Computed values

| formula | symmetry | functional | spin-Hall conductivity (SHC) at the r²SCAN level [ħ/e S/cm] | r2SCAN spin Hall conductivity with spin polarization parallel to the spin current [ħ/e S/cm] |
|---|---|---|---|---|
| GeNbTe6 | Pm, No. 6 | r²SCAN, intrinsic part, bands filled at 300 K | 184 | 265 |
| BiPd2Te3 | P-3m1, No. 164 | r²SCAN, intrinsic part, bands filled at 300 K | -144 | 64 |
| Sc3SbSe2 | C2/c, No. 15 | r²SCAN, intrinsic part, bands filled at 300 K | -18 | 34 |
| Li5Mg2Ag5 | C2/m, No. 12 | r²SCAN, intrinsic part, bands filled at 300 K | 104 | 146 |
| padmaite (BiPdSe) | - | r²SCAN, intrinsic part, bands filled at 300 K | 478 | 55 |
| Hf5Ru3 | P4/mmm, No. 123 | r²SCAN, intrinsic part, bands filled at 300 K | 132 | 77 |
| Y3Ge5 | Fdd2 | r²SCAN, intrinsic part, bands filled at 300 K | -94 | 163 |
| MnP-type VAs | Pnma, No. 62 | r²SCAN, intrinsic part, bands filled at 300 K | -442 | 124 |
| Ir4Cu | R-3m, No. 166 | r²SCAN, intrinsic part, bands filled at 300 K | 824 | 170 |
| CaPt5Si2 | I4/mmm, No. 139 | r²SCAN, intrinsic part, bands filled at 300 K | 152 | 28 |
| Sc4Ir2In5 | Pbam, No. 55 | r²SCAN, intrinsic part, bands filled at 300 K | 31 | 252 |